Calculated properties

We ran TASK on H_i near the SiO2/Si0.5Ge0.5(001) interface, Si0.5Ge0.5 coherently strained to Si (d = 0.9 Å from interface 2 into a-SiO2, bonding: 1 O (q = +1), 1 Si (q = -1)) (remark: one site in one model; its rebonding leaves an atom further out short of a bond; the same calculation in HSE06 missed its lab check) and found that its ε(0/-1) − E_VBM, Si0.5Ge0.5 is 0.22 eV.